{"compound": "α-cristobalite SiO2(101) with 4.9 single silanols per nm²", "system": "band of the O-H stretch of hydrogen-bonded OH bonded to Hf (one mode per cell) at the reacting site before the step O-Hf(C5H5)(NMe2)(OH)* + H2O → O-Hf(C5H5)(OH)2* + HNMe2 (earlier: HfCp(NMe2)3 binds at O-H and loses NMe2 as HNMe2, then H2O replaces the grafted group's NMe2 with OH, releasing HNMe2), 1.6 nm² cell", "method": "rev-vdW-DF2", "remark": "such values missed their lab check in r2SCAN+rVV10", "harmonic vibrational frequency [cm-1]": 3525}